Calculated properties

We ran r2SCAN+rVV10 on Si2H6 adsorbed on hydroxylated wurtzite ZnO(0001), with 5.6 bridging OH per nm² (coverage 0.92 per nm², intact) (remark: the slab has an unscreened polarization field; at best metastable, as a reacted form is lower in r2SCAN+rVV10; a bond of the surface opens) and found that its shortest Si-O bond length between adsorbate and surface is 1.69 Å, its largest Si-H bond length change, adsorbed minus free molecule is 0.159 Å and its largest change in d(Si–Si) from the free to the adsorbed molecule is 0.130 Å.